Calculated properties

compound, case, functional, remark, isotropic ¹¹⁵In hyperfine coupling [MHz], principal ¹¹⁵In hyperfine value (smallest in size) [MHz], principal ¹¹⁵In hyperfine value (middle in size) [MHz], principal ¹¹⁵In hyperfine value (largest in size) [MHz]
amorphous InGaZnO4, "In atom (neighbours O at 2.13, 2.13, 2.18, 2.20, 2.23 and 2.37 Å; nearest metal Ga at 2.99 Å; 4.37 Å from the defect) at interstitial H (charge 0; as H on metal; nearest metals Zn at 1.7 Å, In at 2.2 Å, Ga at 2.7 Å, Ga at 3.1 Å and Ga at 3.2 Å)", HSE06 on r²SCAN geometries, a learned potential made the glass; the structure isn't a minimum in HSE06; this method's Ga and In couplings were 30 to 70% too small in two measured radicals; the isotropic part lacks core polarization; this form is never the stable one in HSE06, -21.9, -21.3, -22.0, -22.2
non-crystalline In-Ga oxide of metal composition In:Ga = 3:1, "In atom (neighbours O at 2.04, 2.06, 2.07 and 2.07 Å; nearest metal In at 3.42 Å; 2.53 Å from the defect) at an O vacancy (charge +1; the missing O was bonded to 2 In and 1 Ga; nearest metals Ga at 1.8 Å, In at 2.5 Å, In at 2.6 Å, Ga at 2.9 Å and In at 3.6 Å)", LAK on r²SCAN geometries, not checked against measurements; a learned potential made the glass; it may ionize in a larger cell; the isotropic part lacks core polarization; this form is never the stable one in HSE06, 50.0, 42.0, 44.0, 64.0
amorphous In-Ga-Zn-O (In:Ga:Zn = 1:3:6), "In atom (neighbours O at 2.02, 2.03, 2.08 and 2.12 Å; nearest metal Zn at 3.11 Å; 2.03 Å from the defect) at an O vacancy (charge +1; the missing O was bonded to 1 In, 1 Ga and 2 Zn; nearest metals Ga at 1.8 Å, In at 2.0 Å, Zn at 2.1 Å, Zn at 2.1 Å and Zn at 3.5 Å)", r²SCAN, not checked against measurements; a learned potential made the glass; this method's Ga and In couplings were 30 to 70% too small in two measured radicals; the isotropic part lacks core polarization; this form is never the stable one in HSE06, 282, 264, 265, 316
amorphous In-Ga-Zn-O (In:Ga:Zn = 4:1:1), "In atom (neighbours O at 2.04, 2.05, 2.05 and 2.09 Å; nearest metal Zn at 3.24 Å; 4.51 Å from the defect) at an O vacancy (charge +1; the missing O was bonded to 1 In, 1 Ga and 2 Zn; nearest metals Ga at 1.7 Å, Zn at 2.3 Å, In at 2.4 Å, Zn at 2.5 Å and Zn at 3.3 Å)", r²SCAN, not checked against measurements; a learned potential made the glass; it may ionize in a larger cell; this method's Ga and In couplings were 30 to 70% too small in two measured radicals; the isotropic part lacks core polarization; this form is never the stable one in HSE06, 53.0, 51.6, 51.8, 55.7